Computed values

Crystal & Symmetry & System & Functional & Theoretical direct band gap [eV] & Strain energy [meV atom⁻¹] & Stress along the uniaxial loading direction (positive for tension) [GPa] \\
\hline
Br2ClI3Rb2Zr & Cm, #8 & +1% axial strain in the [001] direction & HISS & 3.384 & 0.157 & 0.119 \\